Formula & Space group & Method & Result \\
\hline
tetragonal Ag₅Au₃ & I4̄m2 & r2SCAN meta-GGA & nearest-neighbour bond length d(Ag–Au) 2.90 Å \\
YAmV2O8 & I-4m2 & r2SCAN meta-GGA & magnitude of the Am spin magnetic moment with spin-orbit coupling 5.19 Bohr magnetons \\